Within DFT (r2SCAN), the Mo-Co-Ru compound Mo2CoRu [I4/mmm] is found to have a volume of 13.8 Å³ per atom.